PET-OMat-S (machine-learned potential) predicts that ScCrInC (P-6m2) has a softest optical mode frequency at q = 0 (negative if unstable) of 54.13 cm^-1.